Simulation summary

With r2SCAN+rVV10, we obtain for the band of the bend of OH bonded to Mg and Si (one mode per cell) at the reacting site after the step O-SiMe3* + MgCp2 → O-Mg(C5H5)* + Si(C5H5)Me3 (earlier: SiMe3(NMe2) binds at O-H and loses NMe2 as HNMe2) on (101) surface of α-cristobalite SiO2 with 4.9 Q³ silanols/nm² (slab model with a cell area of 1.6 nm²) (remark: not checked against measurements; the product may have lower forms) an infrared intensity (per cell, field normal to the surface) of 68 km/mol.